Calculated properties

| formula | system | functional | result |
|---|---|---|---|
| HfO2 in the orthorhombic Pbcn structure with 6.25% Ce substitution on the cation sublattice | on a (111) polar-phase template at +3% epitaxial strain, in its own energetically favored orientation, one Hf30Ce2O64 quasirandom configuration | r2SCAN+rVV10 | Q_Bader(Ce), mean 2.44 e; Q_Bader(Hf), mean 2.74 e; Q_Bader(O), mean -1.36 e |
| polar orthorhombic ZrO2 (space group 29) with a cation-site Ce fraction of 6.25% | (111) film, εxx = εyy = +2%, single SQS cell (Zr30Ce2O64) | r2SCAN+rVV10 | Q_Bader(Ce), mean 2.42 e; Q_Bader(Zr), mean 2.69 e; Q_Bader(O), mean -1.34 e |